DFT results

## MnP-type NiSi(010) / about 5 Å of melt-quenched TaN / MnP-type NiSi(010) junction, ground state among 3 small samples only, first-named layer at the bottom, close-packed rows parallel across the stack
PBEsol + Landauer transport results
remark: the same calculation in r2SCAN missed its lab check on sharp joins of pure metals; a learned potential made the glass; the film has reacted with the leads
area-specific resistance: 3.99 fΩ m²
mean electron reflectance: 69.7 %
ballistic Landauer conductance per unit area: 0.1748 ×10¹⁵ S/m²

## aluminum on the iridium sublattice at the asymmetric Σ75 boundary between (3 -4 0) and (2 -11 10) grains of CsCl-type IrAl misoriented by 52.2°, 1.49 antisite defects per nm², lowest-energy structure found
LAK + Landauer transport results
remark: the same calculation in r2SCAN missed its lab check on pure metals' clean boundaries; may not be converged
area-specific resistance: 10.8 fΩ m²
mean electron reflectance: 75.2 %
ballistic Landauer conductance per unit area: 0.06965 ×10¹⁵ S/m²

## the (41-52) twin boundary in WC-type WC
LAK + Landauer transport results
remark: the same calculation in r2SCAN missed its lab check on pure metals' clean boundaries
area-specific resistance: 8.34 fΩ m²
mean electron reflectance: 63.2 %
ballistic Landauer conductance per unit area: 0.07587 ×10¹⁵ S/m²

## MnP-type NiSi(010) / rock-salt TiN(001) junction, written bottom/top, 5:16 surface unit cells matched, mismatch strain up to 2.4%, each crystal twisted by 3° from the previous one (close-packed rows)
r2SCAN + Landauer transport results
remark: this method missed its lab check on sharp joins of pure metals; an idealized interface; a lower structure may exist
area-specific resistance: 2.44 fΩ m²
mean electron reflection probability 1 − ⟨T⟩, incident from the bottom NiSi lead: 53.2 %
average electron reflection probability on incidence from the upper TiN: 76.4 %
ballistic Landauer conductance per unit area: 0.2660 ×10¹⁵ S/m²